Computed values

Lu2Cu2In (P4/mbm, No. 127), (100) surface plane, thickness t = 10.9 Å | WC | density of states within about 0.2 eV of the Fermi level: 0.773 states/eV per atom
KPbF2Br (Cmcm, No. 63), (100) surface plane, thickness t = 8.9 Å | HSE06 | electron affinity: 1.93 eV
ScNb2B6 (P-31m, No. 162), neutral B monovacancy, 54 atoms per supercell | r²SCAN | mean outward shift of the defect site's first shell of neighbours: 0.051 Å | largest shift of a host atom: 0.070 Å
GeTi3O8 (P2/m, No. 10) | PBEsol | calculated widest gap near the Fermi level: 1.606 eV | calculated gap between filled and empty levels: 1.606 eV